| Compound | Space group | Case | Method | Result | experiment |
|---|---|---|---|---|---|
| trigonal ZnS (zinc sulphide) | P3m1 | Sn dopant on a S site ($\mathrm{Sn_{S}}$) (site 8 of 8), 1 in 24 | LDA | net μ$_{spin}$ per cell 0.000 μB; largest on-site spin moment 0.000 μB | - |
| SrNi4In2 | I4/mcm | (100) surface, 7.8 Å film | vdW-DF-cx | DOS within ~0.2 eV of E$_{F}$ 0.925 states/eV per atom | - |
| tetragonal Al$_{2}$CrCuIr$_{2}$Zr$_{2}$ | P-4m2 | neutral vacancy on the Ir sublattice ($\mathrm{V_{Ir}}$) (site 2 of 2), 32-atom cell | r²SCAN | DOS within ~0.4 eV of E$_{F}$ 0.379 states/eV per atom; degree of spin polarisation around E$_{F}$ 19.88 %; net μ$_{spin}$ per cell 11.34 μB; largest on-site spin moment 3.421 μB | - |
| alpha-tungsten(VI) oxide | P4/nmm | - | LDA | bulk modulus K 211 GPa | WO3 (P21/c): bulk modulus = 27 GPa |